Computed values

1. alpha-quartz SiO2 (P3221): non-SCC DFTB (tight binding) energy relative to the C2/c structure 1.21 meV/atom